TaHf2ScC4 in P2/m was studied in PET-OMAD-S (machine-learned potential), where its V/N equals 11.8 Å3/atom.